DFT results

Q: What does r²SCAN-D4//ωB97X-D3(BJ) give for an intermediate of the gas-phase ligand exchange MoO2Br2 + Al(CH3)2Cl → MoO2BrCl + Al(CH3)2Br (singlet, with both the old and the new bonds) (remark: not checked against measurements)?
A: The H(298 K) − ΣH(free reactants, 298 K) is -38.7 kJ/mol.

Task: estimate the r²SCAN-D4//ωB97X-D3(BJ) result for the gas-phase dissociation TiCp2Cl2 → TiCpCl2 + Cp (remark: not checked against measurements).
Answer: BDE at 0 K 2.34 eV

Q: What does B2GP-PLYP-D3(BJ)//ωB97X-D3(BJ) give for the gas-phase ion-pair formation e⁻ + GaCl(NMe3) → GaCl⁻ + NMe3⁺ + e⁻ (remark: not checked against measurements)?
A: The thermochemical onset at 0 K is 8.17 eV.

Q: What does PBEsol on HSE06 geometries give for a vacancy of N in wurtzite AlN (P63mc) (charge -2, spin 1/2, about Cs symmetry, nucleus: Al with 3 N at 1.95 to 1.96 Å, 2.69 Å from the atom with the most spin, mean of 2 alike) (remark: the isotropic part lacks core polarization)?
A: The ²⁷Al Fermi contact coupling A_iso is 317 MHz and the ²⁷Al dipolar hyperfine coupling b (A∥ = a_iso + 2b) is 17.2 MHz.

Q: What does PBE0-D3(BJ) give for the gas-phase reaction Ru(acac)3 + NH3 → Ru(NH2)(acac)2 + Hacac (acac: acetylacetonato) (remark: not checked against measurements; the saddle lies below the separated products; a lower saddle may have been missed; the barrier from the reactants' complex may be much higher)?
A: The apparent enthalpy barrier of the single step at 298 K, relative to infinitely separated reactants is 102.5 kJ/mol and the single-step activation entropy from isolated reactants at T = 298 K, p = 1 bar is -145 J/(mol K).

Q: What does PBEsol on HSE06 geometries give for interstitial Si in 4H-SiC (P63mc) (4H polytype, charge +3, spin 1/2, about C3v symmetry, nucleus: C with 4 Si at 1.89 to 1.91 Å, 2.68 Å from the atom with the most spin, mean of 3 alike) (remark: this charge is never the stable one)?
A: The isotropic HFCC for ¹³C is 17.8 MHz, the axial component b of the carbon-13 hyperfine tensor (A∥ = a + 2b) is 3.65 MHz and the site spin magnetisation (Voronoi-cell integration) is 0.043 electrons.

Q: What does r²SCAN+rVV10 give for aniline adsorbed on bare TiN(100) (undissociated, 0.86 molecules/nm²)?
A: The adsorbate net charge from Bader analysis is -0.05 e and the adsorption-induced work function change is -0.45 eV.

Task: estimate the RPBE result for the Σ3 (110) twist grain boundary in fcc Al (remark: the same calculation in r2SCAN missed its lab check).
Answer: interfacial energy of the grain boundary 0.462 J/m2

Q: What does ωB97M-V/SMD//B3LYP-D4 give for aqueous-phase Si–N bond breaking by NH3 in silicon nitride modeled by the Si(NH2)2(OH)-NHSiH3 cluster (3 additional explicit water molecules, 1 M etchant, associative mechanism) (remark: this method missed its lab check)?
A: The G(reactant complex) − G(separated reactants) at 25 °C is 19.3 kJ/mol, the Gibbs energy of activation Δ‡G for TS1 measured from the isolated reactants (formation of the Si-N bond, 25 °C) is 51.9 kJ/mol, the relative free energy ΔG of the adduct IM1 at 25 °C (separated reactants taken as zero) is 49.6 kJ/mol, the G(TS2) − G(separated reactants) for H transfer at 25 °C is 91.5 kJ/mol, the Gibbs energy ΔG of the 2nd intermediate (addition complex) relative to the infinitely separated reactants at 25 °C is 90.2 kJ/mol and the Int3 adduct free energy vs. free reactants (25 °C) is 75.8 kJ/mol.

Task: estimate the PBE0-D3(BJ)//ωB97X-D3(BJ) result for the dissociation of gaseous Fe(CO)2(NO) into Fe(CO)2 and NO (remark: not checked against measurements; the double hybrid and the other functionals disagree).
Answer: BDE at 0 K 2.22 eV

Task: estimate the r2SCAN result for a Si vacancy near the Si4O5N2/Si(001) interface (Si side of interface 2, depth 3.3 Å, site with 4 Si neighbors, EF = E_VBM of Si, Si reference) (remark: one site in one model; includes a wider rearrangement of the stack; probably a metastable form; not converged with the cell's size; not checked against measurements).
Answer: formation energy for a defect charge of 0 3.19 eV

Task: estimate the rev-vdW-DF2 result for NCH2CHN adsorbed on Al/Ni-terminated NiAl(110).
Answer: q_ads (Bader) -2.47 e, ΔΦ_ads at an area of 0.94 nm² per adsorbate -0.65 eV and highest harmonic vibrational frequency of the adsorbate 2994 1/cm